Computed values

Formula  Case  Method  Remark  Result
α-cristobalite SiO$_{2}$(101) slab bearing 4.9 NH$_{2}$ per square nanometer of surface  gain peak (mostly the N-H stretch of weakly hydrogen-bonded NH2 bonded to Hf and Si) in the infrared difference spectrum (after less before, reacting groups only, field normal to the surface, 20 cm-1 line width) of the step N-H* + Hf(NEtMe)4 → N-Hf(NEtMe)3* + HNEtMe, 1.6 nm² surface cell  r2SCAN+rVV10  not checked against measurements; one of several forms of this termination; the product may have lower forms  per-cell gain in infrared absorption intensity, given as that of one equally tall line 21 km/mol
amorphous indium gallium zinc oxide with an atomic ratio of In:Ga:Zn = 1:2:1  Zn atom (bonded to 4 O; 2.76 Å from the defect) at an O vacancy holding one H (charge +1; as H on metal; the missing O was bonded to 1 In and 2 Ga; nearest metals Ga at 1.8 Å, In at 2.3 Å, Zn at 2.8 Å, Zn at 2.8 Å and Zn at 3.1 Å)  r²SCAN  not checked against measurements; a learned potential made the glass; without the cell's charged background, about 0.2 eV higher per unit of positive charge; with the core hole its sign may differ  initial-state Zn 1s core-level shift (CLS) from the mean Zn binding energy in the defect-free film 0.15 eV; initial-state ΔBE(Zn 1s) vs. the same atom without the defect -0.07 eV